DFT results

Formula & Case & Functional & Remark & Result \\
\hline
Br-covered Mo(110) (3.6 Br atoms per nm² on the terrace) & etch step *MoBr3 + *Br → MoBr4(g) (the Mo is an adatom, and takes Br from the terrace), surface unit cell of 1.12 nm² & r2SCAN+rVV10 & not checked against measurements; the initial surface has a lower form; the open-shell product is less sure & reaction energy (to the separated products) 6.23 eV \\
*SiHCl2 → *SiHCl + *Cl over Ru(0001) & - & RPBE//rev-vdW-DF2 & not checked against measurements & reaction energy (each species adsorbed separately) -0.53 eV \\
CHOH* dissociation into CH* and OH* on the Co/Si-terminated CoSi2(110) surface & - & RPBE//rev-vdW-DF2 & not checked against measurements & reaction energy (each species adsorbed separately) -1.18 eV \\
methylated a-SiO2 (SiOCH model) with 2.8 Si-CH3 and 1.4 OH per nm² & reaction C-H* + RuO4 → C-(RuO4·H)* at a full inhibitor layer of acetic acid (bound by AcOH + OH* → C2H3O2* + H2O; 0.7 per nm²), 1.45 nm² surface unit cell & ωB97M-V//r2SCAN+rVV10 & not checked against measurements; one patch of a glass that a learned potential made; the slab may have a lower form & reaction energy (from the separated reactants to the adsorbed products) -2.14 eV \\
amorphous Al2O3 surface bearing 7.2 OH groups per nm² & reaction Ti(NMe2)4 → TiC8H24N4(H)* (in which the surface's O-H bond parts, with what it took from the surface in brackets; Ti(NMe2)4 = tetrakis(dimethylamido)titanium), 1.11 nm² surface unit cell & rev-vdW-DF2//r2SCAN+rVV10 & not checked against measurements; one patch of a glass that a learned potential made; the slab has a lower form & reaction energy (from the separated reactants to the adsorbed products) -1.87 eV \\
*CH3F → *CH3 + *F over Rh(111) & - & r2SCAN+rVV10//rev-vdW-DF2 & not checked against measurements; the slab's lower magnetic state isn't used & reaction energy (each species adsorbed separately) -0.70 eV \\
surface reaction MoONCl2(ads) → MoOCl2(ads) + N(ads) on the Mo/N termination of β-Mo2N(001) & - & optB88-vdW//rev-vdW-DF2 & this method puts whole depositions too far uphill & reaction energy (each species adsorbed separately) 0.25 eV \\
the reaction Ti(N(CH3)2)* → Ti(CH3NCH2)* + H* on Si-terminated C49-TiSi2(021) (axes a < c < b) & - & optB88-vdW//rev-vdW-DF2 & this method puts whole depositions too far uphill & reaction energy (each species adsorbed separately) 0.24 eV \\
clean Cu(111) surface & reaction Hf(OiPr)4 → C12H27HfO4* + H* (by C-H scission; Hf(OiPr)4 = tetraisopropoxohafnium), 1.48 nm² surface unit cell & r2SCAN+rVV10 & not checked against measurements & reaction energy (from the separated reactants to the adsorbed products) -1.32 eV \\
the reaction SiHI* → SiI* + H* on Si-terminated ZrSi2(021) (axes c < a < b) & - & r2SCAN+rVV10//rev-vdW-DF2 & not checked against measurements & reaction energy (each species adsorbed separately) -0.67 eV \\
elementary step CHCHCHCHCH* + O* → CHCHCHCHC* + OH* on Ir(111) & - & r2SCAN+rVV10//rev-vdW-DF2 & not checked against measurements & reaction energy (each species adsorbed separately) -0.11 eV \\